First-principles data

| Formula | Space group | Case | experiment | Method | Result |
|---|---|---|---|---|---|
| Li3Ba4H10 | I4/mmm | - | - | r²SCAN | spectral bandwidth of optical hyperbolicity 0.32 eV; CIE 1976 a,b chroma 6; CIELAB L* 41; a* (+ red, − green) 6; colour coordinate b* 2; flat-surface solar absorptance 83 % |
| K2Sr2Si2O7 | P-31m | - | - | r²SCAN | modulus of rigidity (G) 39 GPa; elastic modulus (E) 102 GPa |
| Sc2GeO5 | C2/c | - | - | r2SCAN+rVV10 with the gap of HSE06, with independent particles | film extinction coefficient at 193 nm 0.11; optical constant n of the film at a wavelength of 193 nm 2.58 |
| NaScSnO4 | Pmc21 | - | - | HSE06 | HSE06 lattice thermal conductivity in the a direction at 300 K from the phonon BTE 11.96 W/(m·K); lattice contribution to the thermal conductivity along b at 300 K (Boltzmann transport, HSE06 hybrid functional) 3.97 W/(m·K); HSE06 lattice thermal conductivity κ_lat in the c direction at 300 K from the phonon Boltzmann equation 3.59 W/(m·K); Λ50 at 300 K (phonon BTE, HSE06) 21.2 nm; mean phonon thermal conductivity κph at 300 K for isotopically pure material (Boltzmann transport, HSE06) 6.56 W/(m·K); Γ_4ph/Γ_total of heat-carrying modes (300 K, BTE, HSE06) 11.5 % |
| V4SiN3 | Cmcm | (010) surface | - | r²SCAN | E_vac − EF 3.71 eV |
| SbSe2 | C2/m | - | - | strained cells' stresses (r2SCAN+rVV10) | longitudinal (P-wave) modulus fed into AMSET 47 GPa |
| Pd7Se4 | P21212 | - | - | r²SCAN | spectral bandwidth of optical hyperbolicity 0.00 eV; CIE 1976 a,b chroma 8; CIELAB L* 78; a* (+ red, − green) -1; colour coordinate b* 8; lowest principal plasma energy 2.04 eV |
| Y2Rh3Ge | R-3m | - | - | r²SCAN | r.m.s. velocity on the Fermi surface 4.97 10⁵ m/s; plasma frequency along the a axis 3.48 eV; plasma frequency along the b axis 3.48 eV; plasma frequency ωp along c 5.74 eV |
| Y2AlS | Cmcm | - | - | r²SCAN | heat of formation -1.38 eV atom⁻¹ |
| Mn5O8 | C2/m | - | - | r²SCAN | theoretical energy gap 0.81 eV |
| Sc5Si2Sb2 | Cmce | - | - | r²SCAN | heat of formation -0.98 eV atom⁻¹ |
| SrPd5 | P6/mmm | - | density 9.266 g/cm³ (Cu5Ca type) | r²SCAN | density ρ 9.24 g/cm^3; energy above the convex hull of competing phases -12 meV per atom; energy of cohesion 4.10 eV atom⁻¹; Fermi-level density of states 0.87 per eV per atom |